Simulation summary

With r2SCAN+rVV10, we obtain for the (10-1) facet of NO$_{2}$ (space group #1) an E$_{surf}$ of 0.2 J/m^2.
With r2SCAN+U, we obtain for HfTi3O5 (space group Cc) an E$_{form}$ of -2.9 eV atom⁻¹.
Calculations on CuYBaTe$_{3}$ (space group #63) with an optimally tuned hybrid with spin-orbit coupling yield a calculated bandgap of 1.3 eV.
With r2SCAN+U, we obtain for Ni3Fe2GeO11 (space group R3m) a largest atom-resolved magnetic moment of 3.81 μ_B, a spontaneous magnetization of 0.00 T and a FM stabilisation energy against the most favourable competing order of -114.7 meV per magnetic atom.
With DFT (PBEsol), we obtain for the (011) surface of TiVAs2 (space group P21/m) an E$_{surf}$ of 1.5 J/m^2.
With DFT (r2SCAN), we obtain for ZrZnO$_{3}$ (space group #29) an E$_{form}$ of -2.9 eV atom⁻¹.
Calculations on FeCoBa$_{4}$N$_{4}$ (space group #11) with DFT (r2SCAN) yield a density ρ of 5.33 g/cm^3, a decomposition energy (negative if stable) of 32 meV/atom and an energy of cohesion of 4.32 eV atom⁻¹.
With DFT (PBEsol), we obtain for CuNi$_{4}$ (space group #166) (remark: the magnetic order is undecided) a magnetization M of 0.4 Bohr magnetons per atom.
With DFT (r2SCAN), we obtain for HeRb$_{2}$K$_{2}$ZrPo$_{4}$ (space group #142) (no spin) a volume per atom of 43 Å³/atom.
Calculations on CoTa$_{3}$B$_{3}$ (space group #63) with DFT (r2SCAN) (remark: the magnetic order is undecided) yield a largest atom-resolved magnetic moment of 0.58 μ_B, a spontaneous magnetization of 0.00 T, an unsigned degree of spin polarisation at E$_{F}$ of 0.00 % and a FM stabilisation energy against the most favourable competing order of -2 meV per magnetic atom.
Calculations on WAlO$_{5}$ (space group #2) with r2SCAN+rVV10 (remark: the magnetic order is undecided) yield a magnetization M of 0.1 Bohr magnetons per atom.
Calculations on HgCu$_{2}$O$_{4}$ (space group #88) (no spin) with r2SCAN+rVV10 yield a volume per atom of 11 Å³/atom.